Calculated properties

Formula; Space group; Case; Method; Result
Hf3TiN; Pm-3m; -; AM05; DOS within ~0.4 eV of EF 0.896 states/eV per atom
TaW3SSe7; Pm; -; HSE; DOS within ~0.4 eV of EF 0.192 states/eV per atom
HfIr6Si4; P-6m2; neutral vacancy on the Ir sublattice (12-fold site), 33-atom simulation cell; r²SCAN; DOS within ~0.4 eV of EF 0.355 states/eV per atom
MgLa2Cu2; P4/mbm; neutral Cu-on-Mg antisite, 30-atom cell; r²SCAN; DOS within ~0.4 eV of EF 0.827 states/eV per atom
Pt2ZnGa2; P-3m1; Ag substituting for Pt, 8.33% Ag; HSE; DOS within ~0.4 eV of EF 0.246 states/eV per atom
AuAg2; Fddd; Zn at the Ag position (next to 8 Ag and 4 Au), 1 out of 16; r²SCAN; DOS within ~0.4 eV of EF 0.269 states/eV per atom
CuZnBi; F-43m; neutral Cu vacancy, 24-atom cell; HSE; DOS within ~0.4 eV of EF 0.279 states/eV per atom
Hf2Nb2WC5; R3m; neutral O in an interstitial position, 40-atom simulation cell; GGA-PBEsol; DOS within ~0.4 eV of EF 0.291 states/eV per atom
NbPt12Zn3; P4/mmm; neutral vacancy on the Zn sublattice (site 2 of 2), 32-atom simulation cell; GGA-PBEsol; DOS within ~0.4 eV of EF 0.709 states/eV per atom
NbCrPt6; P4/mmm; -; HSE; "DOS within ~0.4 eV of EF 0.385 states/eV per atom; spin polarisation of the electronic states near the Fermi level 16.55 %; largest on-site spin moment 3.582 μB"
Nb5Te4; I4/m; -; rev-vdW-DF2; DOS within ~0.4 eV of EF 0.651 states/eV per atom
TiHf5C5N; P2/m; neutral N self-interstitial, 24-atom simulation cell; r²SCAN+SOC; DOS within ~0.4 eV of EF 0.203 states/eV per atom